{"formula": "LuGa2Al", "sg": "Cmcm", "case": "(221) surface", "xc": "r²SCAN", "surface energy per unit area [J m-2]": 1.10}
{"formula": "TiNbO4 (101) surface", "sg": "#119", "xc": "r²SCAN", "surface energy per unit area [J m-2]": 0.84}
{"formula": "MgNb2O4 (100) surface", "sg": "#58", "xc": "r²SCAN+rVV10", "remark": "may be polar", "surface energy per unit area [J m-2]": 2.17}
{"formula": "AlCr(BO3)2", "sg": "R-3", "case": "(10-14) surface", "xc": "r²SCAN", "surface energy per unit area [J m-2]": 1.13}
{"formula": "ScIrS3 (011) surface", "sg": "#62", "xc": "r²SCAN", "remark": "perhaps lowered by a distortion", "surface energy per unit area [J m-2]": 0.84}
{"formula": "Ti3Mo4C7 (10-14) surface", "sg": "#160", "xc": "r²SCAN", "surface energy per unit area [J m-2]": 3.10}
{"formula": "Cs4Dy3BiSe2S6 (0001) surface", "sg": "#166", "xc": "r²SCAN", "surface energy per unit area [J m-2]": 0.40}
{"formula": "LaGa2AlN4 (11-22) surface", "sg": "#152", "xc": "r²SCAN", "surface energy per unit area [J m-2]": 1.70}
{"formula": "LaSc(BO3)2 (01-12) surface", "sg": "#148", "xc": "r²SCAN", "surface energy per unit area [J m-2]": 0.82}
{"formula": "SrLa4Pb2GeBi", "sg": "C2/m", "case": "(111) surface", "xc": "r²SCAN", "surface energy per unit area [J m-2]": 0.82}
{"formula": "PoSe3 (100) surface", "sg": "#11", "xc": "r²SCAN+rVV10", "remark": "perhaps lowered by a distortion", "surface energy per unit area [J m-2]": 0.21}
{"formula": "Zr3NbN4 (101) surface", "sg": "#12", "xc": "r²SCAN", "surface energy per unit area [J m-2]": 1.52}
{"formula": "Ba2SbI", "sg": "R-3m", "case": "(10-17) surface", "xc": "r²SCAN+rVV10", "surface energy per unit area [J m-2]": 0.40}
{"formula": "NbO2 (001) surface", "sg": "#14", "xc": "r²SCAN+rVV10", "surface energy per unit area [J m-2]": 1.32}
{"formula": "GaGeP (01-11) surface", "sg": "#156", "xc": "r²SCAN", "remark": "may be polar", "surface energy per unit area [J m-2]": 1.13}
{"formula": "AlTi2AsO8 (102) surface", "sg": "#122", "xc": "r²SCAN", "surface energy per unit area [J m-2]": 1.12}